| crystal | symmetry | theory | remark | result | measured |
|---|---|---|---|---|---|
| C20H36NiS8 | P-1 | r2SCAN+rVV10 | - | pressure coefficient of the band gap dE_g/dP -137 meV/GPa; theoretical band-gap deformation potential dE_g/d ln V 1.22 eV; theoretical volume deformation potential of the minimum direct band gap 0.37 eV; inverse volume compressibility 8.9 GPa | - |
| MnSiO3 | C2/c | r2SCAN+U | - | pressure coefficient of the band gap dE_g/dP -15.0 meV/GPa; theoretical band-gap deformation potential dE_g/d ln V 1.20 eV; theoretical volume deformation potential of the minimum direct band gap 1.48 eV; logarithmic volume derivative of the magnetic moment 0.04; inverse volume compressibility 80.1 GPa | bulk modulus = 88 GPa (clinopyroxene HP-C2/c, high-pressure phase) |
| K2S2O6 | P321 | r²SCAN | - | pressure coefficient of the band gap dE_g/dP 135 meV/GPa; theoretical band-gap deformation potential dE_g/d ln V -2.05 eV; theoretical volume deformation potential of the minimum direct band gap -2.05 eV; inverse volume compressibility 15.3 GPa | - |
| C7H4O2SZn | C2/c | r2SCAN+rVV10 | - | pressure coefficient of the band gap dE_g/dP -170 meV/GPa; theoretical band-gap deformation potential dE_g/d ln V 1.78 eV; theoretical volume deformation potential of the minimum direct band gap 1.80 eV; inverse volume compressibility 10.5 GPa | - |
| K3Ge(OH)S3·H2O | P-1 | r²SCAN | - | pressure coefficient of the band gap dE_g/dP 185 meV/GPa; theoretical band-gap deformation potential dE_g/d ln V -3.52 eV; theoretical volume deformation potential of the minimum direct band gap -3.83 eV; inverse volume compressibility 19.0 GPa | - |
| Rb3Bi5Cu2S10 | Pnnm | r2SCAN+rVV10 | - | pressure coefficient of the band gap dE_g/dP 43.6 meV/GPa; theoretical band-gap deformation potential dE_g/d ln V -1.63 eV; theoretical volume deformation potential of the minimum direct band gap -1.62 eV; inverse volume compressibility 37.5 GPa | - |
| BaGa2Ge2O8 | P21/c | r²SCAN | - | pressure coefficient of the band gap dE_g/dP 31.7 meV/GPa; theoretical band-gap deformation potential dE_g/d ln V -1.95 eV; theoretical volume deformation potential of the minimum direct band gap -1.95 eV; inverse volume compressibility 61.5 GPa | - |
| C16H16O2S | P-1 | r2SCAN+rVV10 | - | pressure coefficient of the band gap dE_g/dP -116 meV/GPa; theoretical band-gap deformation potential dE_g/d ln V 1.51 eV; theoretical volume deformation potential of the minimum direct band gap 1.33 eV; inverse volume compressibility 13.0 GPa | - |
| SrCa2Te3 | P-3m1 | r2SCAN+rVV10 | - | pressure coefficient of the band gap dE_g/dP -67.9 meV/GPa; theoretical band-gap deformation potential dE_g/d ln V 2.71 eV; theoretical volume deformation potential of the minimum direct band gap 1.46 eV; inverse volume compressibility 39.9 GPa | - |
| Ca2AlRuO6 | C2/m | r²SCAN | - | pressure coefficient of the band gap dE_g/dP -3.8 meV/GPa; theoretical band-gap deformation potential dE_g/d ln V 0.73 eV; theoretical volume deformation potential of the minimum direct band gap 0.53 eV; logarithmic volume derivative of the magnetic moment 0.17; inverse volume compressibility 191 GPa | - |
| Sr2Bi2O2Te3 | C2/m | r2SCAN+rVV10 | - | pressure coefficient of the band gap dE_g/dP -86.1 meV/GPa; theoretical band-gap deformation potential dE_g/d ln V 3.14 eV; theoretical volume deformation potential of the minimum direct band gap 0.71 eV; inverse volume compressibility 36.5 GPa | - |
| Ni2ScSbO6 | R3 | r2SCAN+U | - | pressure coefficient of the band gap dE_g/dP 21.6 meV/GPa; theoretical band-gap deformation potential dE_g/d ln V -4.12 eV; theoretical volume deformation potential of the minimum direct band gap -4.13 eV; logarithmic volume derivative of the magnetic moment 0.08; inverse volume compressibility 191 GPa | - |
| W(BO3)2 | C2/m | r2SCAN+rVV10 | - | pressure coefficient of the band gap dE_g/dP 46.7 meV/GPa; theoretical band-gap deformation potential dE_g/d ln V -1.30 eV; theoretical volume deformation potential of the minimum direct band gap -1.30 eV; inverse volume compressibility 27.7 GPa | - |
| C14H26Mo2N3NaO17 | P1 | r2SCAN+U+rVV10 | - | pressure coefficient of the band gap dE_g/dP 57.2 meV/GPa; theoretical band-gap deformation potential dE_g/d ln V -1.15 eV; theoretical volume deformation potential of the minimum direct band gap -1.00 eV; inverse volume compressibility 20.1 GPa | - |
| Dy3CuSnSe7 | P63 | r²SCAN | 4f levels left out | pressure coefficient of the band gap dE_g/dP 26.2 meV/GPa; theoretical band-gap deformation potential dE_g/d ln V -1.43 eV; theoretical volume deformation potential of the minimum direct band gap -1.44 eV; inverse volume compressibility 54.6 GPa | - |
| K2Ca4Si8O21 | P-1 | r²SCAN | - | pressure coefficient of the band gap dE_g/dP 49.0 meV/GPa; theoretical band-gap deformation potential dE_g/d ln V -3.49 eV; theoretical volume deformation potential of the minimum direct band gap -3.72 eV; inverse volume compressibility 71.2 GPa | - |